Computed values

When AgAu4Mn (P4/mmm) is calculated with PBEsol (remark: not the ground state; without LO-TO splitting), the maximum zone-center phonon frequency (no LO-TO splitting) is 181 1/cm. When CrRh5 (Cmmm) is calculated with SevenNet-l3i5 (machine-learned potential) (remark: without LO-TO splitting), the maximum zone-center phonon frequency (no LO-TO splitting) is 226 1/cm. When In3CuCo (P3m1) is calculated with PBEsol (remark: without LO-TO splitting), the maximum zone-center phonon frequency (no LO-TO splitting) is 210 1/cm. When Ta3In2Se6 (R32) is calculated with PET-OMat-S (machine-learned potential) (remark: without LO-TO splitting), the maximum zone-center phonon frequency (no LO-TO splitting) is 256 1/cm. We ran PET-MAD-S 1.6 (machine-learned potential) on Pd6Sn2Si (P-62m) (remark: without LO-TO splitting) and found that its maximum zone-center phonon frequency (no LO-TO splitting) is 356 1/cm. We ran PBEsol on CuNiBa2 (R3m) (remark: without LO-TO splitting) and found that its maximum zone-center phonon frequency (no LO-TO splitting) is 175 1/cm. We ran PBEsol on MoMnGaC (P-3m1) (remark: without LO-TO splitting) and found that its maximum zone-center phonon frequency (no LO-TO splitting) is 684 1/cm. We ran MACE-MPA-0 (machine-learned potential) on GaNiPt (C2/m) (remark: without LO-TO splitting) and found that its maximum zone-center phonon frequency (no LO-TO splitting) is 200 1/cm. When In2SrBa2As4 (C2/m) is calculated with PBEsol (remark: without LO-TO splitting), the maximum zone-center phonon frequency (no LO-TO splitting) is 206 1/cm. When Ag2Te2Se (C2/m) is calculated with MACE-MPA-0 (machine-learned potential) (remark: without LO-TO splitting), the maximum zone-center phonon frequency (no LO-TO splitting) is 160 1/cm. We ran EAM (force field) on AlAu3Pd (C2/m) (remark: without LO-TO splitting) and found that its maximum zone-center phonon frequency (no LO-TO splitting) is 244 1/cm. We ran PBEsol on Rh3IrMg4 (R-3m) (remark: without LO-TO splitting) and found that its maximum zone-center phonon frequency (no LO-TO splitting) is 327 1/cm.